YScO3 (Pnma), Fe substituting for Sc, 25% Fe / r2SCAN+rVV10 / net spin magnetic moment per cell 5 Bohr magnetons / highest spin moment of any atom 4.112 Bohr magnetons
ThLi₂K₂S₄ (C2/m, No. 12), Ca_K defect, 1-in-8 replacement / MS0 (remark: doubtful: the moment doesn't fit the electron count, so bands are partly filled on this k-mesh) / net spin magnetic moment per cell 0.775 Bohr magnetons / highest spin moment of any atom 0.185 Bohr magnetons
triclinic CaGe₂O₅, Cr_Ca defect, 1-in-4 replacement / DFT-r2SCAN / net spin magnetic moment per cell 4 Bohr magnetons / highest spin moment of any atom 3.310 Bohr magnetons
RhKRb₂Cl₆ (P3̄m1, No. 164), Te_Cl defect, 1-in-18 replacement / DFT-r2SCAN / net spin magnetic moment per cell 1 Bohr magnetons / highest spin moment of any atom 0.423 Bohr magnetons
ZnFePO5 (P-1), neutral Fe-on-Zn antisite, 32-atom cell / AM05 (remark: doubtful: the moment doesn't fit the electron count, so bands are partly filled on this k-mesh) / net spin magnetic moment per cell 4.141 Bohr magnetons / highest spin moment of any atom 3.741 Bohr magnetons
lutetium orthovanadate (C2/c, No. 15), Ga_V defect, 1-in-4 replacement / DFT-PBEsol / net spin magnetic moment per cell 2 Bohr magnetons / highest spin moment of any atom 0.300 Bohr magnetons
LiCsI₂ (P4/nmm, No. 129), Iᵢ⁰ defect, 64-atom supercell / PBEsol+D3(BJ) / net spin magnetic moment per cell 1 Bohr magnetons / highest spin moment of any atom 0.224 Bohr magnetons
orthorhombic strontium hafnate (Pnma, No. 62), vanadium atom occupying a Sr lattice site, 1-in-8 replacement / DFT-PBEsol / net spin magnetic moment per cell 3 Bohr magnetons / highest spin moment of any atom 2.204 Bohr magnetons
CdI2-type silicon disulfide, Nb_Si defect, 1-in-9 replacement / r2SCAN+D3(BJ) / net spin magnetic moment per cell 1 Bohr magnetons / highest spin moment of any atom 0.513 Bohr magnetons
ZrMg₂O₄ (I4₁/amd, No. 141), F_O defect, 1-in-16 replacement / DFT (LDA) / net spin magnetic moment per cell 1 Bohr magnetons / highest spin moment of any atom 0.718 Bohr magnetons
Bi₂Sb₂Se₃Te₃, Sb_Te⁰ defect (3-fold site) in a sheet, 20-atom supercell / DFT (LDA) (remark: doubtful: the moment doesn't fit the electron count, so bands are partly filled on this k-mesh) / net spin magnetic moment per cell 0.809 Bohr magnetons / highest spin moment of any atom 0.222 Bohr magnetons
BaCaZnTe3 (Cmcm), neutral Zn vacancy, 36-atom cell / DFT-HSE06 (remark: doubtful) / net spin magnetic moment per cell 2 Bohr magnetons